Computed values

compound & space group & case & method & remark & result \\
\hline
aqueous cleavage of the Ge-Ge bond of GeH2-Ge on an edge of a ten-atom cage cut from germanium and capped with H, as on a (100) face (a cluster model of germanium) by OH⁻ & - & microsolvated by 3 additional H2O, c(etchant) = 1 mol/L, direct path without an adduct & r2SCAN-D4/SMD//B3LYP-D4 & this method missed its lab check & Gibbs energy of the reactant complex relative to the separated reactants (25 °C) 23.0 kJ/mol; Gibbs energy of the first transition state relative to the separated reactants (Ge-O forms, Ge-Ge breaks and H transfer, 25 °C) 78.0 kJ/mol; Gibbs energy of the intermediate relative to the separated reactants (with the bond broken and a new group on the center, 25 °C) 70.1 kJ/mol; Gibbs energy of the second transition state relative to the separated reactants (H transfer, 25 °C) 96.5 kJ/mol; Gibbs energy of the product complex relative to the separated reactants (25 °C) 53.3 kJ/mol \\
(110) face of In$_{0.5}$Ga$_{0.5}$As with no preadsorbed species & - & etch step ClF3(g) → ClF (near the surface, with no covalent bond to it) + F (on 1 As) + F (on 1 In) (ClF3 breaking its Cl-F bond), 1.46 nm² slab model & rev-vdW-DF2//r2SCAN+rVV10 & not checked against measurements; the alloy is an ordered stand-in & adsorption energy before reaction (negative if bound) -0.16 eV \\
amorphous In-Ga-Zn oxide (In:Ga:Zn = 3:2:1) & - & O atom (bonded to 3 In; 3.12 Å from the defect) at an O vacancy holding one H (charge +1; as H on metal; the missing O was bonded to 2 In and 2 Ga; nearest metals Ga at 1.8 Å, Ga at 2.1 Å, In at 2.5 Å, In at 2.6 Å and In at 3.6 Å) & DFT (r2SCAN) & not checked against measurements; a learned potential made the glass; without the cell's charged background, about 0.2 eV higher per unit of positive charge; with the core hole its sign may differ & initial-state O 1s binding-energy shift (relative to its element's mean in the defect-free film) -0.07 eV; initial-state O 1s binding-energy shift (relative to the same atom without the defect) 0.14 eV \\
bare α-Al2O3(1-102) & - & ordered monolayer of the alcohol C18H38O (R-OH → RO* + H*, R = octadecyl, H* on a surface anion), 4.11 molecules per nm², 1 per cell & rev-vdW-DF2 & - & number of gauche bonds in the tails 0 per cell; mean number of bonds to the surface 1 per molecule; bond length from the molecule's O to the surface's Al 1.83 Å \\
the reaction Ru(CH2CHCH2)2(cod)* → Ru(CH2CHCH2)(CH2CHCH)(cod)* + H* on Ru(0001) precovered with 7.5 O per nm² & - & 1.59 nm² cell, cod: 1,5-cyclooctadiene & rev-vdW-DF2 & this method missed its lab check on clean surfaces' barriers; any barrier to entering the layer is left out & energy of the transition state relative to the gas-phase reactant -0.82 eV \\
the aqueous oxidation of the Si-Ge bond of Si(GeH3)(SiH3)(OH)-GeH3 (a cluster model of SiGe) by peracetic acid & - & 3 further explicit waters, etchant at 1 mol/L, multistep oxidation & ωB97M-V/C-PCM//B3LYP-D4 & this method missed its lab check; a structure keeps a stray imaginary mode & Gibbs energy of the product complex relative to the separated reactants (25 °C) -427.1 kJ/mol \\
α-quartz SiO$_{2}$ & - & B$_{\mathrm{Si}}$-Na$_{\mathrm{i}}$ associate, charge +1, spin 1/2, about C1 symmetry, nucleus: O with 1 B at 1.36 Å and 1 Si at 1.61 Å, 2.8 Å from the atom with the most spin & PBEsol on HSE06 geometries & not fully relaxed & isotropic ¹⁷O hyperfine coupling a -2.23 MHz; axial ¹⁷O hyperfine coupling b (A∥ = a + 2b) -6.16 MHz; quadrupole coupling eQVzz/h of ¹⁷O -5.81 MHz; net spin on the atom (in its Voronoi cell) 0.036 electrons \\
amorphous indium gallium zinc oxide with an atomic ratio of In:Ga:Zn = 2:3:1 & - & O atom (bonded to 1 In, 2 Ga and 1 Zn; 3.55 Å from the defect) at interstitial H (charge +1; as a hydroxyl; nearest metals Ga at 2.3 Å, Zn at 2.5 Å, In at 2.6 Å, Ga at 3.0 Å and In at 3.2 Å) & DFT (r2SCAN) & not checked against measurements; a learned potential made the glass; without the cell's charged background, about 0.2 eV higher per unit of positive charge; with the core hole its sign may differ & initial-state O 1s binding-energy shift (relative to its element's mean in the defect-free film) 0.10 eV; initial-state O 1s binding-energy shift (relative to the same atom without the defect) -0.14 eV \\
SiH$_{2}$I adsorbate on Si-terminated Mo$_{3}$Si(110) bearing 8.9 Cl atoms nm⁻² & - & lateral cell area: 1.35 nm² & RPBE//rev-vdW-DF2 & the same calculation in rev-vdW-DF2 missed its lab check on clean surfaces; the layer rearranges into a higher form than its reference, and a lower one may exist & formation energy (against SiH4(g), HI(g) and H2(g)) 1.07 eV \\
Zn4SeS3 & P-43m & Na on Zn's site, an ordered alloy, with the pure elements as reservoirs & r2SCAN with HSE06 band edges & not checked against measurements & formation energy with Fermi level in mid gap 0.38 eV; most stable charge with Fermi level in mid gap -1 e \\
2H-AlN & - & Ga$_{\mathrm{Al}}$-Li$_{\mathrm{Al}}$ associate, charge 0, spin 1, about Cs symmetry, nucleus: N with 3 Al at 1.83 to 1.86 Å and 1 Li at 1.90 Å, 3.4 Å from the atom with the most spin, mean of 2 alike & r2SCAN on HSE06 geometries & - & quadrupole coupling eQVzz/h of ¹⁴N -0.57 MHz; net spin on the atom (in its Voronoi cell) 0.113 electrons \\
amorphous indium gallium zinc oxide with an atomic ratio of In:Ga:Zn = 3:1:1 & - & Zn atom (with a share of the trapped electrons; neighbours O at 1.98, 1.99 and 2.04 Å; nearest metal In at 2.57 Å; 1.54 Å from the defect) at an O vacancy (charge 0; the missing O was bonded to 2 In and 2 Zn; nearest metals Zn at 1.5 Å, In at 1.9 Å, In at 2.3 Å, Zn at 2.3 Å and Zn at 3.5 Å) & HSE06 ΔSCF on r2SCAN geometries & not checked against measurements; a learned potential made the glass; it may ionize in a larger cell & core-level Zn 2p binding-energy shift (relative to its element's mean in the defect-free film) -0.09 eV \\
(0001) surface of β-Si$_{3}$N$_{4}$ bearing 6.0 NH$_{2}$ and 6.0 NH per square nanometer & - & band of the wag of NH2 bonded to Hf and Si (mixed with the rock of NH2 bonded to Si; the 3rd highest in wavenumber of 4 such; one mode per cell) at the reacting site after the step N-H* + HfBr4 → N-HfBr3* + HBr, A$_{cell}$ = 1.5 nm² & DFT (PBEsol) & not checked against measurements; the product may have lower forms; rough, from few k-points & infrared intensity (per cell, summed over both in-plane directions) 290 km/mol \\
substitutional N on an O site near the amorphous SiO$_{2}$/amorphous InGaZnO$_{4}$ interface & - & layer: amorphous InGaZnO$_{4}$, distance from interface 1: 6.5 Å, bonded atoms: 1 Ga + 1 In + 1 Zn & DFT (r2SCAN) & one site in one model; a metastable level in HSE06; the glass itself may hold the carrier; includes a wider rearrangement of the stack; its depth differs with its charge; the same calculation in HSE06 missed its lab check & transition level above valence band of amorphous InGaZnO4 (+2/+1) 1.47 eV; transition level above valence band of amorphous InGaZnO4 (+1/0) 1.03 eV \\
Zn$_{2}$SnO$_{4}$ (P$_{4122}$) with 25% of the Sn sites occupied by W (3.1×10²¹ cm⁻³) & - & non-SOC calculation, ordered array of neutral impurities, host at its undoped r2SCAN lattice constants & HSE06 on r2SCAN geometries & not checked against measurements & mean energy of the majority-spin W d level in the conduction band (above the valence band edge) 5.01 eV; bottom of the majority-spin W d level in the conduction band (above the valence band edge) 4.59 eV; top of the majority-spin W d level in the conduction band (above the valence band edge) 5.18 eV; filling of the majority-spin W d level in the conduction band 0.0 %; share on W of the majority-spin W d level in the conduction band 72 % \\
a-Si$_{2}$N$_{2}$O with coverages of 1.7 nm⁻² for NH$_{2}$, 3.4 nm⁻² for OH and 3.4 nm⁻² for NH & - & etch step (*O)2Si(OH)2 + H2O(g) → (*O)Si(OH)3 + *OH (H2O breaking the Si-O back bond; once the site has reacted with 1 H2O), initial d(Si-O) = 1.60, 1.63, 1.63, 1.63 Å at the reacting Si, 1.60 Å bond broken, cell area 1.18 nm² & r2SCAN+rVV10 & this method missed its lab check on barriers; its edge-sharing tetrahedra may be unusually reactive; one patch of a glass that a learned potential made; one site of one small amorphous model; the surface is metastable, as it has a lower form & activation barrier (from the adsorbed state) 1.54 eV; transition-state energy (relative to the separated reactants) 0.74 eV; reverse barrier 1.48 eV \\
Zn$_{0.67}$Mg$_{0.33}$O with 4.17% cation-site Ti doping compensated by 4.17% cation-site vacancies in the layered-hexagonal (h-BN-type) phase, layers held planar & - & σ = 0, single SQS configuration, Zn$_{28}$Mg$_{16}$Ti$_{2}$O$_{48}$ & r2SCAN+rVV10 & - & effective coordination number of Zn 4.6; mean bond length of Zn 2.031 Å; effective coordination number of Mg 4.6; mean bond length of Mg 2.021 Å; effective coordination number of Ti 4.5; mean bond length of Ti 1.886 Å \\
clean Si(001)-(2×1) surface & - & band of the Ge-H stretch of GeH2 bonded to C and Si (the higher in wavenumber of 2 such; one mode per cell) at the reacting site after the step GeH3CH3(g) → GeH2CH3* + H* (at the two atoms of one dimer (bare Si and bare Si)), A$_{cell}$ = 2.4 nm² & r2SCAN+rVV10 & not checked against measurements; the product may have lower forms & infrared intensity (per cell, field normal to the surface) 32 km/mol \\
interstitial H close to the interface of a nitrided SiO$_{2}$ layer on 4H-SiC(11-20) & - & depth 3.7 Å in 4H-SiC (interface 1), coordination 1C+1Si for q = +1, 3Si for q = -1 & hybrid DFT (HSE06) & one site in one model; this method missed its lab check & transition level above valence band of 4H-SiC (+1/-1) 1.87 eV; transition level below conduction band of 4H-SiC (+1/-1) 1.26 eV; transition level above valence band of amorphous SiO2 (+1/-1) 4.41 eV; transition level below conduction band of amorphous SiO2 (+1/-1) 3.06 eV \\
monoclinic ZrO2 & P21/c & Al on Zr's site next to Ge on Zr's site, charge -3 & DFT (r2SCAN) & such values missed their lab check & initial-state O 1s binding-energy shift from the perfect crystal (one atom 3.1 Å from the defect's centre) -0.36 eV; initial-state O 1s binding-energy shift from the perfect crystal (one atom 3.2 Å from the defect's centre) -1.15 eV; initial-state O 1s binding-energy shift from the perfect crystal (one atom 3.3 Å from the defect's centre, the lower in value of 2 sorts there) -0.75 eV; initial-state O 1s binding-energy shift from the perfect crystal (one atom 3.3 Å from the defect's centre, the higher in value of 2 sorts there) -0.69 eV; initial-state O 1s binding-energy shift from the perfect crystal (one atom 3.8 Å from the defect's centre) -0.49 eV; initial-state O 1s binding-energy shift from the perfect crystal (one atom 4.2 Å from the defect's centre) -0.89 eV \\
O vacancy with added 2 F near the interface of HfO2/SiO2 on Si(001) & - & d = 0.1 Å from interface 1 (upper Si(001)/a-SiO$_{2}$ interface) into amorphous SiO$_{2}$ & hybrid DFT (HSE06) & one site in one model; not checked against measurements & binding energy (positive if bound) relative to 2 free F atoms (charge 0 before and after) 9.30 eV; binding energy (positive if bound) relative to 2 free F atoms (Fermi level at the VBM of Si) 9.30 eV; binding energy (positive if bound) relative to 2 free F atoms (Fermi level at mid-gap of Si) 9.30 eV; binding energy (positive if bound) relative to 2 free F atoms (Fermi level at the CBM of Si) 9.30 eV \\
hydroxylated (-111) face of monoclinic-phase HfO$_{2}$ with singly coordinated OH at 2.3 nm⁻² and bridging OH at 2.3 nm⁻² & - & band of the O-H stretch of hydrogen-bonded OH bonded to two Hf (the lower in wavenumber of 2 such; one mode per cell) at the reacting site after the step O-H* + Si2Cl6 → O-Si(SiCl3)Cl2* + HCl (SiCl3 = trichlorosilyl), A$_{cell}$ = 1.3 nm² & DFT (PBEsol) & the product may have lower forms & mean length of the stretching bonds 1.024 Å \\
Mn at the Σ13 (431)[-111] symmetric tilt grain boundary in bcc Mo & - & 1 solute atom per 1.01 nm² & DFT (r2SCAN) & not checked against measurements & free-surface segregation energy from a substitutional site in bulk Mo (negative if bound) (solute at its most stable site on either fracture surface) -0.88 eV \\
gas-phase dissociative electron attachment e⁻ + SiMe3(hfac) → SiMe3 + hfac⁻ & - & hfac: hexafluoroacetylacetonato & r2SCAN-D4//ωB97X-D3(BJ) & not checked against measurements & thermochemical threshold energy at 0 K 0.34 eV \\
reaction AlH3(N(CH3)3)* → AlH3* + N(CH3)3* on Al-terminated Al3Ta(110) precovered with 7.2 Br per nm² & - & lateral cell area: 1.4 nm² & optB88-vdW//rev-vdW-DF2 & the same calculation in rev-vdW-DF2 missed its lab check on clean surfaces' barriers; the layer has a lower arrangement that the search missed; the surface itself rearranges; may include a further rebuilding of the surface; the saddle is mainly another motion than the bond's breaking; it binds differently on the clean surface & energy of the transition state less that on the clean surface, both relative to the gas 0.58 eV \\
interstitial H atom near the interface of SiO$_{2}$ with GaN(1-100) & - & 2.9 Å into the amorphous SiO2 from interface 2, bonded to 1 O at charge +1, bonded to 2 Ga at charge -1, Fermi level at the VBM of GaN, against H2 molecules & DFT (r2SCAN) & one site in one model; its depth differs with its charge; not checked against measurements & formation energy (charge +1) -2.01 eV; formation energy (charge -1) 3.98 eV \\
amorphous GaZnO_x (Ga/Zn = 1/2) & - & O atom (neighbours Ga at 1.78 Å (which has 3 O), Zn at 1.94 Å (4 O), Zn at 2.05 Å (4 O); 2.56 Å from the defect) at an O vacancy (charge +2; the missing O was bonded to 1 Ga and 2 Zn; nearest metals Zn at 2.1 Å, Zn at 2.1 Å, Ga at 2.5 Å, Zn at 2.9 Å and Zn at 3.3 Å) & r2SCAN ΔSCF & not checked against measurements; a learned potential made the glass; includes a lasting rearrangement of the glass; without the cell's charged background, about 0.2 eV higher per unit of positive charge & core-level O 1s binding-energy shift (relative to its element's mean in the defect-free film) 0.67 eV \\
the aqueous cleavage of the Si-N bond of Si(CH3)3-NHSiH3 (a cluster model of SiCN) by HF with H3PO4 & - & 3 further explicit waters, etchant at 1 mol/L, its parts already together, direct path with no adduct & LC-ωPBE-D3(BJ)/SMD//B3LYP-D4 & this method missed its lab check & Gibbs energy of the reactant complex relative to the separated reactants (25 °C) -1.9 kJ/mol; Gibbs energy of the transition state relative to the separated reactants (Si-F forms, Si-N breaks and H transfer, 25 °C) 32.6 kJ/mol; Gibbs energy of the product complex relative to the separated reactants (25 °C) -47.2 kJ/mol \\
(110) surface of α-PbO2-type (Pbcn) TiO2 & - & Δμ$_{H2O}$ = -1.0 eV relative to a free H2O molecule at 0 K, lowest-energy termination found & r2SCAN+rVV10 & not checked against measurements & water coverage 5.7 H2O per nm² \\
vacancy-compensated Y-doped Pca2₁ Hf$_{0.5}$Zr$_{0.5}$O$_{2}$, Y on 12.5% of cation sites and vacancies on 3.12% of O sites & - & (111) epitaxial film, biaxial strain of -2%, alloy modelled by one Hf$_{14}$Zr$_{14}$Y$_{4}$O$_{62}$ SQS, spatially uniform switching via a tetragonal structure & r2SCAN+rVV10 & not checked against measurements; the tetragonal structure is distorted; the reversed state isn't stable & barrier to reach the tetragonal phase 27.9 meV per formula unit \\
hydroxylated bixbyite In2O3(111), with 3.4 bridging OH per nm² & - & reaction O-InMe2* + O3 → O-InMe(CH2-OOOH)* (oxidant's insertion; following O-H* + InMe3 → O-InMe2* + CH4; the grafted In is bonded to one O and one OH of the surface), 1.78 nm² cell & rev-vdW-DF2//r2SCAN+rVV10 & not checked against measurements & adsorption energy before reaction (negative if bound) -0.51 eV; reaction energy (from the separated reactants to the product) -2.12 eV; reaction energy (from the separated reactants to the product, at the best site found) -2.18 eV \\
Cu & Fm-3m & W randomly substituted for Cu, defect-to-lattice-site ratio 2.9:100, frozen ions, orientationally averaged & PBEsol + Kubo-Greenwood & over 15% unsure, as the sampled cells differ & residual resistivity 41.4 μΩ cm; residual resistivity per defect concentration 14 μΩ cm per % of sites \\